| compound | symmetry | theory | remark | result |
|---|---|---|---|---|
| cubic WMo | No. 227 | r²SCAN | - | highest phonon frequency ω_max 257 cm-1; DOS-weighted average phonon frequency ωav 182 cm-1; Debye temp. (from avg. phonon frequency) 349 K; max. phononic bandgap width 0 cm-1; zero-point energy (ZPE) 33.9 meV per atom; mass-specific isochoric heat capacity at 298 K 0.167 J/(g K) |
| tetragonal MoO3 (molybdic anhydride) | No. 129 | r²SCAN | has imaginary modes; may be too low, without LO-TO splitting | highest phonon frequency ω_max 1046 cm-1 |
| trigonal Ba2H3I | No. 164 | r²SCAN | - | highest phonon frequency ω_max 949 cm-1; highest longitudinal-optic mode frequency at the Brillouin zone centre 949 cm-1; DOS-weighted average phonon frequency ωav 398 cm-1; Debye temp. (from avg. phonon frequency) 764 K; max. phononic bandgap width 315 cm-1; zero-point energy (ZPE) 74.0 meV per atom |
| MgTiN2 | Pnma | r²SCAN | - | highest phonon frequency ω_max 825 cm-1; highest longitudinal-optic mode frequency at the Brillouin zone centre 825 cm-1; DOS-weighted average phonon frequency ωav 427 cm-1; Debye temp. (from avg. phonon frequency) 819 K; max. phononic bandgap width 0 cm-1; zero-point energy (ZPE) 79.4 meV per atom |
| Mg6HfS8 | Fm-3m | r²SCAN | - | highest phonon frequency ω_max 384 cm-1; highest longitudinal-optic mode frequency at the Brillouin zone centre 384 cm-1; DOS-weighted average phonon frequency ωav 221 cm-1; Debye temp. (from avg. phonon frequency) 424 K; max. phononic bandgap width 0 cm-1; zero-point energy (ZPE) 41.1 meV per atom |
| BaZn2As2 | Fddd | r²SCAN+rVV10 | - | highest phonon frequency ω_max 238 cm-1; DOS-weighted average phonon frequency ωav 130 cm-1; Debye temp. (from avg. phonon frequency) 249 K; max. phononic bandgap width 0 cm-1; zero-point energy (ZPE) 24.1 meV per atom; mass-specific isochoric heat capacity at 298 K 0.287 J/(g K) |
| tetragonal Ag2CdO4 | No. 88 | r²SCAN | - | highest phonon frequency ω_max 648 cm-1; highest longitudinal-optic mode frequency at the Brillouin zone centre 648 cm-1; DOS-weighted average phonon frequency ωav 318 cm-1; Debye temp. (from avg. phonon frequency) 611 K; max. phononic bandgap width 46 cm-1; zero-point energy (ZPE) 59.2 meV per atom |
| Co2CrGa Heusler alloy | - | r²SCAN | - | highest phonon frequency ω_max 300 cm-1; DOS-weighted average phonon frequency ωav 212 cm-1; Debye temp. (from avg. phonon frequency) 407 K; max. phononic bandgap width 0 cm-1; zero-point energy (ZPE) 39.4 meV per atom; mass-specific isochoric heat capacity at 298 K 0.380 J/(g K) |